DFT results

VRuNb2O8 (Immm, No. 71), (001) biaxial strain, ε = -1% | MACE-MPA-0 (machine-learned potential) | volume 11.4 Å³ per atom